{"compound": "bare rutile TiO2(110)", "system": "ordered monolayer of the thiol C6H6S (R-SH → RS* + H*, R = phenyl, H* on a surface anion)", "method": "optB88-vdW on rev-vdW-DF2 geometries", "remark": "not checked against measurements; sensitive to the slab's thickness; a small difference, which magnifies errors; at one density or more, protons moved, so the layer isn't quite the equation's product", "differential reaction energy per molecule from 2.61 to 3.49 molecules/nm² (negative = favorable) [eV]": -1.1}